DFT results

crystal; symmetry; system; method; remark; result
o-HfO2; Pca21, orthorhombic; Ta_Hf-H_i complex, lowest-energy configuration for each charge state; HSE; "the pair may not be bound; not checked against measurements"; "V_rel (q = +2, EF = VBM) -1.2 Å^3; relaxation volume for q = +2, EF at the CBM 1.6 Å^3; slope of defect formation energy vs. (001) biaxial tensile strain, charge state +2, Fermi level at VBM 20 meV/%; strain derivative of the defect formation energy under uniaxial tension along [100], charge state +2, Fermi level at the VBM -45 meV/%"
orthorhombic TiSi2; Cmcm, orthorhombic; interstitial N (N_i) diffusion, highest saddle point for diffusion in the (010) plane, N coordinated by 3 Si and 1 Ti; r²SCAN; rough, from a coarse k-mesh; relaxation volume 10.3 Å^3
β-SiC; -; Al_Si-H_i complex, lowest-energy configuration for each charge state; DD-r2SCAN; not checked against measurements; "relaxation volume in charge state 0 6.0 Å^3; min. slope of formation energy vs. (001) biaxial tensile strain across orientational variants of the defect, charge 0 -136 meV/%; maximum dE_f/dε over defect orientations for biaxial tensile strain in the (001) plane, charge state 0 -82 meV/%; strain derivative of the defect formation energy for uniaxial stress along [110] (tensile strain positive), charge state 0, minimum over defect orientations -93 meV/%; strain derivative of the defect formation energy for uniaxial stress along [110] (tensile strain positive), charge state 0, maximum over defect orientations -21 meV/%"
Ni2Si; Pnma; He trapped at a vacancy of Ni, the lowest of the inequivalent Ni sites, He next to 5 Si and 8 Ni; r²SCAN; rough, from a coarse k-mesh; relaxation volume 1.2 Å^3
ZB GaAs; -; point defect Be_i, minimum-energy geometry along the jump path; GGA-PBEsol; the same calculation in r2SCAN missed its lab check; "V_rel (q = +2, EF = VBM) 11.5 Å^3; relaxation volume for q = +2, EF at the CBM 45.7 Å^3"
cubic Ag; Fm-3m, cubic; Pt_Ag-v_Ag complex, minimum-energy geometry along the jump path; r²SCAN; "a rival form or path lies close; the same calculation in PBEsol missed its lab check"; relaxation volume -8.5 Å^3
cubic InP; F-43m, cubic; point defect Ag_In, lowest-energy configuration for each charge state; r²SCAN; -; "relaxation volume in charge state 0 -6.2 Å^3; strain derivative of the formation energy in charge state 0 under tensile biaxial strain in the (001) plane 24 meV/%; strain derivative of the defect formation energy for uniaxial stress along [110] (tensile strain positive), charge state 0, minimum over defect orientations 12 meV/%; strain derivative of the defect formation energy for uniaxial stress along [110] (tensile strain positive), charge state 0, maximum over defect orientations 12 meV/%"
corundum (Al2O3); -; Hf_Al-Zn_Al complex, lowest-energy configuration for each charge state; r²SCAN; not checked against measurements; "V_rel (q = -1, EF = VBM) 17.2 Å^3; relaxation volume for q = -1, EF at the CBM 9.2 Å^3"
fluorite CaF2; -; O_F-v_F complex, lowest-energy configuration for each charge state; DD-r2SCAN; not checked against measurements; "V_rel (q = -1, EF = VBM) 6.1 Å^3; relaxation volume for q = -1, EF at the CBM -5.2 Å^3"
zinc-blende GaP; F-43m; Sc on Ga's site, in its lowest form at each charge; HSE; not checked against measurements; "relaxation volume in charge state 0 11.5 Å^3; strain derivative of the formation energy in charge state 0 under tensile biaxial strain in the (001) plane -72 meV/%; strain derivative of the defect formation energy under uniaxial tension along [110], charge state 0 -35 meV/%"
sinoite (Si2N2O); -; N_O-N_O complex, lowest-energy configuration for each charge state; DD-r2SCAN; not checked against measurements; "relaxation volume in charge state 0 9.5 Å^3; strain derivative of the formation energy in charge state 0 under tensile biaxial strain in the (001) plane -169 meV/%; strain derivative of the defect formation energy under uniaxial tension along [100], charge state 0 -16 meV/%"
bixbyite Sc2O3; -; N_O-v_Sc complex, lowest-energy configuration for each charge state; DD-r2SCAN; not checked against measurements; "V_rel (q = +2, EF = VBM) 3.7 Å^3; relaxation volume for q = +2, EF at the CBM 6.3 Å^3; lower bound over defect orientations of the formation energy change per unit tensile biaxial strain in the (001) plane, charge +2, Fermi level at VBM -62 meV/%; (dE_f/dε_∥)_max over orientations, (001) biaxial strain, tension positive, q = +2, EF = E_VBM -36 meV/%; strain derivative of the defect formation energy for uniaxial stress along [110] (tensile strain positive), charge state +2, EF at the VBM, minimum over defect orientations -48 meV/%; formation energy change per unit tensile strain under [110] uniaxial stress, highest value over orientations, q = +2, EF at the valence band maximum 20 meV/%"
wurtzite GaN; P63mc; Mn on Ga's site next to S on N's site, in its lowest form at each charge; DD-r2SCAN; not checked against measurements; "V_rel (q = +1, EF = VBM) 13.5 Å^3; relaxation volume for q = +1, EF at the CBM 19.6 Å^3; slope of defect formation energy vs. (001) biaxial tensile strain, charge state +1, Fermi level at VBM -305 meV/%; strain derivative of the defect formation energy for uniaxial stress along [100] (tensile strain positive), charge state +1, EF at the VBM, minimum over defect orientations -153 meV/%; formation energy change per unit tensile strain under [100] uniaxial stress, highest value over orientations, q = +1, EF at the valence band maximum -77 meV/%"
rutile GeO2; -; S_O-v_O complex, minimum-energy geometry along the jump path; r²SCAN; "a rival form or path lies close; not checked against measurements"; relaxation volume in charge state 0 9.0 Å^3
rutile SnO2; P42/mnm, tetragonal; Sb_Sn-Zn_Sn complex, lowest-energy configuration for each charge state; HSEsol; not checked against measurements; relaxation volume in charge state 0 -1.3 Å^3
bixbyite In2O3; Ia-3, cubic; Al_In-Mo_In complex, lowest-energy configuration for each charge state; r²SCAN; not checked against measurements; "V_rel (q = +3, EF = VBM) -9.6 Å^3; relaxation volume for q = +3, EF at the CBM 6.6 Å^3; lower bound over defect orientations of the formation energy change per unit tensile biaxial strain in the (001) plane, charge +3, Fermi level at VBM 93 meV/%; (dE_f/dε_∥)_max over orientations, (001) biaxial strain, tension positive, q = +3, EF = E_VBM 116 meV/%; strain derivative of the defect formation energy for uniaxial stress along [110] (tensile strain positive), charge state +3, EF at the VBM, minimum over defect orientations 13 meV/%; formation energy change per unit tensile strain under [110] uniaxial stress, highest value over orientations, q = +3, EF at the valence band maximum 66 meV/%"
rock-salt ZrN; Fm-3m, cubic; point defect Nb_Zr; GGA-PBEsol; not checked against measurements; "relaxation volume -2.7 Å^3; rate of change of formation energy with (001) in-plane biaxial tensile strain 74 meV/%; strain derivative of the defect formation energy under uniaxial tension along [100] 31 meV/%"
wurtzite AlN; P63mc; Be on Al's site next to Hf on Al's site, in its lowest form at each charge; r²SCAN; not checked against measurements; "V_rel (q = -1, EF = VBM) 4.9 Å^3; relaxation volume for q = -1, EF at the CBM -1.8 Å^3; slope of defect formation energy vs. (001) biaxial tensile strain, charge state -1, Fermi level at VBM -243 meV/%; strain derivative of the defect formation energy for uniaxial stress along [100] (tensile strain positive), charge state -1, EF at the VBM, minimum over defect orientations -96 meV/%; formation energy change per unit tensile strain under [100] uniaxial stress, highest value over orientations, q = -1, EF at the valence band maximum -82 meV/%"
anatase TiO2; I41/amd; interstitial Br, in the lowest form on its migration path; r²SCAN; not checked against measurements; "V_rel (q = -1, EF = VBM) 20.7 Å^3; relaxation volume for q = -1, EF at the CBM 21.3 Å^3"
cubic PtAl2; Fm-3m, cubic; bound S–vacancy pair, with the vacancy on the Pt site,, S adjacent to 8 Al; r²SCAN; rough, from a coarse k-mesh; relaxation volume 3.6 Å^3
hexagonal VN; P-6m2, hexagonal; bound F–vacancy pair, with the vacancy on the V site,, F coordinated by 2 V and 4 N; r²SCAN; rough, from a coarse k-mesh; relaxation volume 4.2 Å^3
cubic Y2O3; Ia-3, cubic; Hf_Y-v_O complex, lowest-energy configuration for each charge state; r²SCAN; not checked against measurements; "V_rel (q = +1, EF = VBM) -6.5 Å^3; relaxation volume for q = +1, EF at the CBM -2.1 Å^3; lower bound over defect orientations of the formation energy change per unit tensile biaxial strain in the (001) plane, charge +1, Fermi level at VBM 55 meV/%; (dE_f/dε_∥)_max over orientations, (001) biaxial strain, tension positive, q = +1, EF = E_VBM 66 meV/%; strain derivative of the defect formation energy for uniaxial stress along [110] (tensile strain positive), charge state +1, EF at the VBM, minimum over defect orientations 1 meV/%; formation energy change per unit tensile strain under [110] uniaxial stress, highest value over orientations, q = +1, EF at the valence band maximum 43 meV/%"
diamond-cubic Ge; Fd-3m; Bi on Ge's site, in its lowest form at each charge; DD-r2SCAN; -; "V_rel (q = +1, EF = VBM) 17.6 Å^3; relaxation volume for q = +1, EF at the CBM 25.4 Å^3; slope of defect formation energy vs. (001) biaxial tensile strain, charge state +1, Fermi level at VBM -106 meV/%; strain derivative of the defect formation energy under uniaxial tension along [110], charge state +1, Fermi level at the VBM -52 meV/%"
α-quartz SiO2; P3221; As on Si's site next to Ga on Si's site, in its lowest form at each charge; r²SCAN; "the pair may not be bound; not checked against measurements"; "V_rel (q = -2, EF = VBM) 24.7 Å^3; relaxation volume for q = -2, EF at the CBM -5.1 Å^3; slope of defect formation energy vs. (001) biaxial tensile strain, charge state -2, Fermi level at VBM -67 meV/%; strain derivative of the defect formation energy for uniaxial stress along [100] (tensile strain positive), charge state -2, EF at the VBM, minimum over defect orientations -46 meV/%; formation energy change per unit tensile strain under [100] uniaxial stress, highest value over orientations, q = -2, EF at the valence band maximum -6 meV/%"
rhombohedral LaAlO3; R-3c; Fe on Al's site, in its lowest form at each charge; DD-r2SCAN; "rough, as the host's stress is far from linear; the spin is unsure; not checked against measurements"; "V_rel (q = +1, EF = VBM) -0.1 Å^3; relaxation volume for q = +1, EF at the CBM -1.4 Å^3"
beta-Ga2O3; -; Be_Ga-Li_i complex, lowest-energy configuration for each charge state; HSE; not checked against measurements; "relaxation volume in charge state 0 0.9 Å^3; strain derivative of the formation energy in charge state 0 under tensile biaxial strain in the (001) plane 7 meV/%; strain derivative of the defect formation energy under uniaxial tension along [100], charge state 0 -88 meV/%"
diamond cubic Si; Fd-3m; As on Si's site next to Te on Si's site, in its lowest form at each charge; r²SCAN; -; "V_rel (q = +1, EF = VBM) 15.7 Å^3; relaxation volume for q = +1, EF at the CBM 12.8 Å^3; slope of defect formation energy vs. (001) biaxial tensile strain, charge state +1, Fermi level at VBM -120 meV/%; strain derivative of the defect formation energy for uniaxial stress along [110] (tensile strain positive), charge state +1, EF at the VBM, minimum over defect orientations -83 meV/%; formation energy change per unit tensile strain under [110] uniaxial stress, highest value over orientations, q = +1, EF at the valence band maximum -29 meV/%"
Co; Fm-3m; Hf on Co's site; RPBE; this method missed its lab check; "relaxation volume 9.4 Å^3; rate of change of formation energy with (111) in-plane biaxial tensile strain -161 meV/%; strain derivative of the defect formation energy under uniaxial tension along [100] -30 meV/%"
monoclinic ZrO2; P21/c, monoclinic; C_O-Ga_Zr complex, lowest-energy configuration for each charge state; DD-r2SCAN; not checked against measurements; "V_rel (q = +1, EF = VBM) -0.6 Å^3; relaxation volume for q = +1, EF at the CBM -0.3 Å^3; slope of defect formation energy vs. (001) biaxial tensile strain, charge state +1, Fermi level at VBM -150 meV/%; strain derivative of the defect formation energy under uniaxial tension along [100], charge state +1, Fermi level at the VBM -87 meV/%"
periclase (MgO); -; N_O-N_O complex, lowest-energy configuration for each charge state; HSE; not checked against measurements; "V_rel (q = +2, EF = VBM) 14.5 Å^3; relaxation volume for q = +2, EF at the CBM 35.1 Å^3"
A-type La2O3; -; point defect Pt_i, minimum-energy geometry along the jump path; HSE; "a rival form or path lies close; not checked against measurements"; "V_rel (q = +2, EF = VBM) 28.5 Å^3; relaxation volume for q = +2, EF at the CBM 30.2 Å^3"
zinc-blende SiGe; F-43m; interstitial W, an ordered alloy, in the lowest form on its migration path; DD-r2SCAN; not checked against measurements; relaxation volume in charge state 0 5.0 Å^3